{"compound": "CrVO3", "space_group": "P1", "method": "r2SCAN+U shifted to the HSE06 gap", "refractive index at 589 nm (at 56° from b)": 2.43, "refractive index at 589 nm (at 28° from a)": 2.46, "refractive index at 589 nm (at 18° from c)": 2.49}
{"compound": "MnNi4Cu3", "space_group": "P2/c", "method": "r2SCAN", "states at the Fermi level per eV per atom of its element (Mn 3d)": 0.27, "states at the Fermi level per eV per atom of its element (Ni 3d)": 1.13, "states at the Fermi level per eV per atom of its element (Cu 3d)": 0.15}